First-principles data

Compound	Symmetry	Case	Method	Remark	Result
tetragonal Ta4N5	I4/m, #87	beryllium interstitial defect	PBEsol on r2SCAN geometries	not checked against measurements	dissolution energy of Be, referenced to bulk Be 0.61 eV
tetragonal Ti2N	P42/mnm, #136	indium incorporated on the titanium sublattice	RPBE on r2SCAN geometries	not checked against measurements	defect formation energy of dissolved In, chemical potentials fixed by bulk In and bulk Ti 3.86 eV
amorphous SiO2 with one OH group to six Si, containing one interstitial Co atom	-	in charge state +1, EF = (E_VBM + E_CBM)/2, averaged over the most favourable site per cell	DD-PBE0 on r2SCAN geometries	not checked against measurements; the glass is a bond-switching model	formation energy with μ_Co set to the energy of an isolated Co atom -2.28 eV
trigonal Ta2C	P-3m1, #164	gallium incorporated on the tantalum sublattice	RPBE on r2SCAN geometries	not checked against measurements	defect formation energy of dissolved Ga, chemical potentials fixed by bulk Ga and bulk Ta 2.69 eV
cubic RuSi	Pm-3m, #221	rhenium incorporated on the ruthenium sublattice	PBEsol on r2SCAN geometries	not checked against measurements	defect formation energy of dissolved Re, chemical potentials fixed by bulk Re and bulk Ru 0.69 eV
tetragonal Ru2Al3	I4/mmm, #139	lanthanum incorporated on the ruthenium sublattice	r2SCAN	not checked against measurements	defect formation energy of dissolved La, chemical potentials fixed by bulk La and bulk Ru 4.71 eV
Rh atom dissolved interstitially in amorphous TiSi2O6	-	in charge state +2, EF = (E_VBM + E_CBM)/2, averaged over the most favourable site per cell	PBEsol on r2SCAN geometries	not checked against measurements; a learned potential made the glass	E_sol (ref. bulk Rh) 2.91 eV; formation energy with μ_Rh set to the energy of an isolated Rh atom -3.76 eV
cubic OsAl	Pm-3m, #221	iridium incorporated on the osmium sublattice	PBEsol on r2SCAN geometries	not checked against measurements	defect formation energy of dissolved Ir, chemical potentials fixed by bulk Ir and bulk Os -1.26 eV
amorphous La2Si2O7	-	one He atom, at one cell's lowest site, centred 2.43 Å from the nearest atom of the undisturbed glass, closest contact He to O 2.54 Å	rev-vdW-DF2 on r2SCAN+rVV10 geometries	not checked against measurements; a learned potential made the glass	ΔE_sol (free gas → dissolved state, negative if exothermic) 0.16 eV
tetragonal Nb4N3	I4/mmm, #139	nickel incorporated on the nitrogen sublattice, lowest-energy inequivalent site, rich limits bounded by the elemental phases or spontaneous vacancy formation, competing compounds not considered	optB86b-vdW on r2SCAN geometries	not checked against measurements	heat of solution of bulk nickel at the Nb-rich limit 2.25 eV; heat of solution of bulk nickel at the N-rich limit 4.93 eV
Al3Sc	Pm-3m	Ca on Al's site, rich limits set by the pure elements or spontaneous vacancies, ignoring other compounds	PBEsol on r2SCAN geometries	not checked against measurements	heat of solution of bulk calcium at the Al-rich limit 1.96 eV; heat of solution of bulk calcium at the Sc-rich limit 1.33 eV
hexagonal MoC	P-6m2, #187	vanadium interstitial defect	PBEsol on r2SCAN geometries	not checked against measurements	dissolution energy of V, referenced to bulk V 6.28 eV